DFT results

At the LAK on r2SCAN geometries level, an In atom (bonded to 6 O at 2.09 to 2.35 Å) in amorphous In-Ga-Zn oxide (In:Ga:Zn = 10:1:1) (defect-free, quenched sample 6) (remark: such values missed their lab check, which had only other elements; a learned potential made the glass) shows a ¹¹⁵In NQCC (C_Q) of -179 MHz.

According to HSE06 on r2SCAN geometries, an In atom (bonded to 6 O; 2.72 Å from the defect) at two interstitial H from a split H2 (charge 0; as one H on metal and a hydroxyl; the metals nearest to either H are Zn at 1.6 Å, Zn at 1.9 Å, Ga at 2.3 Å, Zn at 2.5 Å and In at 2.7 Å) in a-InGaZnO (In:Ga:Zn = 3:1:2) (remark: such values missed their lab check, which had only other elements; a learned potential made the glass; includes a lasting rearrangement of the glass) has a ¹¹⁵In NQCC (C_Q) of 242 MHz.

According to LAK on r2SCAN geometries, an In atom (bonded to 5 O; 3.65 Å from the defect) at an O vacancy with one H 3.8 Å away (charge -1; as H on metal; the missing O was bonded to 3 In and 1 Zn; the metals nearest to the vacant site are Zn at 1.8 Å, In at 1.8 Å, In at 2.2 Å, Zn at 2.9 Å and In at 3.2 Å) in amorphous indium zinc oxide with an atomic In:Zn ratio of 2:1 (remark: such values missed their lab check, which had only other elements; a learned potential made the glass; it may ionize in a larger cell; metals trap two of the electrons, and in HSE06 such forms are almost never as stable as charge +1) has a ¹¹⁵In NQCC (C_Q) of 201 MHz.

According to HSE06 on r2SCAN geometries, an In atom (bonded to 5 O; 2.98 Å from the defect) at an O vacancy holding one H (charge -1; as H on metal; the missing O was bonded to 5 Zn; nearest metals Zn at 1.8 Å, Zn at 1.9 Å, Zn at 2.1 Å, Zn at 2.2 Å and Zn at 2.3 Å) in amorphous indium zinc oxide with an atomic In:Zn ratio of 1:2 (remark: such values missed their lab check, which had only other elements; a learned potential made the glass; it may ionize in a larger cell; metals trap two of the electrons, and in HSE06 such forms are almost never as stable as charge +1; the sign means little, as η is near 1) has a ¹¹⁵In NQCC (C_Q) of -120 MHz.